[HSE06 + Boltzmann transport with a constant mean free path] C15 Bi2K, r2SCAN lattice parameters and atomic positions (remark: not checked against measurements; without dispersion, so weakly bound layers or chains may lie too far apart): [ρ(B) − ρ(0)]/ρ(0) (orbital, B ⊥ J, mean of three axes, Bλ = 100 T nm) = 3.5 %, [ρ(B) − ρ(0)]/ρ(0) (orbital, B ⊥ J, mean of three axes, Bλ = 1000 T nm) = 81 %, longitudinal orbital MR ratio [ρ(B) − ρ(0)]/ρ(0) at Bℓ = 100 T nm, three-axis mean = 2.4 %, longitudinal orbital MR ratio [ρ(B) − ρ(0)]/ρ(0) at Bℓ = 1000 T nm, three-axis mean = 46 %
[PBEsol] Ti-substituted Pca2₁ Hf0.5Zr0.5O2, 6.25% of cation sites, (001) film, +1% biaxial strain, Hf15Zr15Ti2O64 SQS cell, homogeneous polarization switching via Pbcm with O crossing the cation planes (remark: not checked against measurements): ferroelectric switching energy barrier = 145.8 meV per formula unit, energy difference between the reversed and initial states at fixed dopant positions = 0.4 meV per formula unit, spontaneous polarization Ps (half the switched charge along c) = 70.5 μC/cm²